We ran r2SCAN+U on Ca3CoAl4O10 (Pca21) and found that its b-axis hole mass m$_h$,b is 5.6 m0 and its hole eff. mass (c direction) is 18 m0.
When LaNiAuGe2 (P4/nmm) is calculated with r2SCAN, the bulk modulus B$_0$ is 115 GPa.
We ran r2SCAN on Yb$_2$LiNaF$_8$ (Cmcm) and found that its total magnetic moment per atom is 0.17 μB/atom.
When Rh$_2$NiTa$_2$ (Cmc2$_1$) is calculated with r2SCAN, the density ρ is 13.9 g/cm^3.
We ran r2SCAN on Sn$_2$Ga$_3$RuSc$_3$ (P-62m) and found that its shear elastic modulus is 46.6 GPa, its modulus of elasticity is 118 GPa, its Poisson's ratio ν is 0.27, its density ρ is 6.42 g/cm^3, its hydrostatic bulk modulus is 84.2 GPa and its A$_U$ is 0.40.
When LaCuZn2Ga (Imm2) is calculated with r2SCAN, the intraband plasma frequency is 4.85 eV, the √⟨v_F²⟩ is 5.29 ×10⁵ m/s, the ρ·λ is 12.0 ×10⁻¹⁶ Ω m², the minimum plasma frequency is 3.92 eV, the ħω_p (max) is 5.28 eV and the ρ × λ (best axis) is 10.1 ×10⁻¹⁶ Ω m².
When VFeSbO$_6$ (P4$_2$nm) is calculated with r2SCAN+U, the electron effective mass for density of states calculations is 13 m0, the effective density of states for electrons at room temperature is 1.1e+21 cm⁻³, the CB1–CB2 separation within the CBM spin channel is 0.00 eV, the hole effective mass is 8.6 m0, the hole DOS effective mass is 12 m0 and the 300 K effective density of valence-band states N$_V$ is 1.1e+21 cm⁻³.
When Ba$_3$Sb$_4$O (P2$_1$/c) is calculated with r2SCAN+rVV10 shifted to the HSE06 gap, the refractive index in the long-wavelength limit is 3.47, the electronic contribution to the dielectric constant is 12.0, the n at 589 nm is 3.64, the zero-frequency electronic birefringence Δn(0) is 0.245, the Δn at 589 nm is 0.417 and the direct optical absorption onset E$_{onset}$ at 1 μm⁻¹ is 0.83 eV.
We ran r2SCAN on HfMg (P-3m1) and found that its absolute value of the nuclear quadrupole coupling constant of hafnium is 1307 MHz and its highest-frequency Hf NQR line is 280 MHz.
When GaRbO$_2$ (I-42d) is calculated with r2SCAN, the conduction-band effective mass is 0.38 m0.
When Y2Sn3 (P4/m) is calculated with r2SCAN, the partial DOS of Y 4d states at E$_F$ per eV and Y atom is 0.45, the partial DOS of Sn 5s states at E$_F$ per eV and Sn atom is 0.043 and the partial DOS of Sn 5p states at E$_F$ per eV and Sn atom is 0.28.
We ran r2SCAN on Pt$_3$FeLa$_2$Si$_4$ (P-4m2) and found that its total magnetic moment per atom is 0.00 μB/atom.
When AgBSe$_2$ (P2$_1$) is calculated with HSE06, the theoretical minimum vertical gap between the valence and conduction bands is 1.98 eV and the theoretical band gap including spin-orbit coupling is 1.49 eV.
When 2H-VTe2 (P63/mmc) is calculated with r2SCAN+rVV10, the intraband plasma frequency is 1.68 eV, the √⟨v_F²⟩ is 2.76 ×10⁵ m/s, the ρ·λ is 54.7 ×10⁻¹⁶ Ω m², the minimum plasma frequency is 1.50 eV, the ħω_p (max) is 1.98 eV and the ρ × λ (best axis) is 52.6 ×10⁻¹⁶ Ω m².
When Cu$_4$Ba$_2$Sb$_3$As (P-4m2) is calculated with r2SCAN, the principal EFG component V$_{zz}$ at the Ba site is 1.77 ×10²¹ V/m², the asymmetry parameter η of the Ba EFG tensor is 0.31, the absolute value of the nuclear quadrupole coupling constant of barium is 10.1 MHz, the highest-frequency Ba NQR line is 5.12 MHz, the principal EFG component V$_{zz}$ at the As site is -20.9 ×10²¹ V/m² and the asymmetry parameter η of the As EFG tensor is 0.00.
We ran r2SCAN on Cu$_4$Ti$_3$Si$_6$ (I4/mmm) and found that its volume per atom is 13.4 Å^3/atom.
We ran r2SCAN+U on Na3LiCuTeO6 (C2) and found that its ⟨V$_{Bader}$⟩(Na) is 7.8 Å^3, its ⟨V$_{Bader}$⟩(Li) is 3.1 Å^3, its ⟨V$_{Bader}$⟩(Cu) is 9.7 Å^3, its ⟨V$_{Bader}$⟩(Te) is 8.6 Å^3 and its ⟨V$_{Bader}$⟩(O) is 14.4 Å^3.
We ran r2SCAN on InZn$_3$Rh$_4$ (R-3m) and found that its ⟨V$_{Bader}$⟩(Rh) is 16.7 Å^3, its ⟨V$_{Bader}$⟩(Zn) is 10.8 Å^3 and its ⟨V$_{Bader}$⟩(In) is 13.7 Å^3.
When Ir$_2$Ti (Cmmm) is calculated with r2SCAN, the electronic DOS at the Fermi energy is 0.56 per eV per atom.
We ran r2SCAN+rVV10 on SnInAgBr$_6$ (P4$_2$nm) and found that its formation enthalpy is -0.77 eV per atom.
We ran r2SCAN on BaFeCd2H8 (P-3m1) and found that its volume per atom is 11.0 Å^3/atom.
We ran r2SCAN+rVV10 on C8H9N3O2 (P-1) and found that its shear elastic modulus is 6.0 GPa, its modulus of elasticity is 15.8 GPa, its Poisson's ratio ν is 0.32, its density ρ is 1.56 g/cm^3, its hydrostatic bulk modulus is 13.3 GPa and its A$_U$ is 4.3.
We ran r2SCAN on Zn$_2$TiSc (P4/mmm) and found that its partial DOS of Sc 3d states at E$_F$ per eV and Sc atom is 0.67, its partial DOS of Ti 3d states at E$_F$ per eV and Ti atom is 0.77 and its partial DOS of Zn 3d states at E$_F$ per eV and Zn atom is 0.010.
When In$_5$AgMg$_6$ (Cmmm) is calculated with r2SCAN, the volume per atom is 21.9 Å^3/atom.
When Ni$_7$Zr$_3$As$_4$ (C2/m) is calculated with r2SCAN, the 4d orbital population per Zr atom (occupied states) is 3.2, the occupied Zr 4d band center relative to the Fermi level is -3.06 eV, the 3d orbital population per Ni atom (occupied states) is 8.9, the occupied Ni 3d band center relative to the Fermi level is -2.21 eV, the 4s orbital population per As atom (occupied states) is 1.5 and the occupied As 4s band center relative to the Fermi level is -12.78 eV.
We ran r2SCAN+U on Mn2O3Br (Pnma) and found that its energy above the ground-state hull is 155 meV/atom and its density ρ is 4.80 g/cm^3.
We ran r2SCAN shifted to the HSE06 gap on ReBa$_2$NaN$_4$ (P2$_1$/m) and found that its refractive index along the b axis at 589 nm is 2.35, its refractive index (589 nm, 24° from c) is 2.39 and its refractive index for 589 nm light polarised at an angle of 11° to the a-axis is 2.44.
We ran r2SCAN on In$_2$AuCuS$_4$ (Fmm2) and found that its bulk modulus B$_0$ is 54 GPa.
When SmHP$_4$O$_{12}$ (P-1) is calculated with r2SCAN (remark: 4f levels left out), the energy above the ground-state hull is 0.0 meV/atom and the density ρ is 3.35 g/cm^3.
When SnIrCa (P4/nmm) is calculated with r2SCAN, the total DOS at the Fermi energy calculated with SOC is 0.48 per eV per atom.
We ran HSE06 on V$_3$BiSr$_2$O$_{11}$ (P-1) and found that its theoretical minimum vertical gap between the valence and conduction bands is 4.08 eV, its theoretical band gap including spin-orbit coupling is 3.91 eV and its theoretical minimum vertical band gap in the presence of SOC is 3.91 eV.
When AlNbPt$_2$ (P6$_3$/mmc) is calculated with r2SCAN, the shear elastic modulus is 75.2 GPa, the modulus of elasticity is 203 GPa, the Poisson's ratio ν is 0.35, the density ρ is 13 g/cm^3, the hydrostatic bulk modulus is 221 GPa and the A$_U$ is 0.75.